Crystal  Space group  Case  Method  Remark  Result
KTb2CuS4  Cmcm  (100) surface, ending in KTb2CuS4 over KTb2CuS4  r²SCAN  4f levels left out  tensile surface stress τ averaged over in-plane directions 0.3 N/m
CdRbCl3  Pnma  Rb monovacancy (V_Rb)  r2SCAN+rVV10 with HSE06 band edges  further charges may be stable  (0/-1) acceptor level above the valence band 1.61 eV; (0/-1) acceptor level below the conduction band 3.51 eV
Bi2O6S  C2/c  Ni on the Bi site (Ni_Bi)  r2SCAN with HSE06 band edges  further charges may be stable  (-1/-2) double acceptor level above the valence band 3.31 eV; (-1/-2) double acceptor level below the conduction band 0.72 eV; (-2/-3) triple acceptor level above the valence band 3.58 eV; (-2/-3) triple acceptor level below the conduction band 0.45 eV
IrF3  R-3c  F monovacancy (V_F), at the allowed chemical potentials that minimize its formation energy  r2SCAN with HSE06 band edges  further charges may be stable  E_f(q = +1, EF = E_VBM) 2.28 eV; E_f(q = 0, EF = E_VBM) 1.91 eV; E_f(q = -1, EF = E_VBM) 3.53 eV
SnMgN2  I-42d  Al on the Mg site (Al_Mg)  r2SCAN with HSE06 band edges  -  (+1/0) donor level above the valence band 2.15 eV; (+1/0) donor level below the conduction band 0.03 eV
(110)-oriented scheelite-type ReKO4 surface  -  top layer O, then O, from the bulk band edges  r²SCAN  -  conduction band minimum below the vacuum level 3.48 eV
Ta3In2Cl9  C2/m  -  r2SCAN+rVV10  -  volume per atom 24.7 Å3/atom
(110)-oriented Pt3Nb2 surface  Immm  top layer Pt3Nb2, then Pt3Nb2  r²SCAN  -  surface energy per unit area 2.10 J/m²